rev-vdW-DF2 run on monoclinic BiSb3S2Se2Te2 in Cm, #8 finished: mixing energy relative to Sb2SSeTe and Bi2SSeTe in the C2/m structure = -1.846 meV atom⁻¹
r2SCAN+D3(BJ) run on BiSbSSeTe in C2/m finished: mixing energy relative to Sb2SSeTe and Bi2SSeTe in the C2/m structure = -6.710 meV atom⁻¹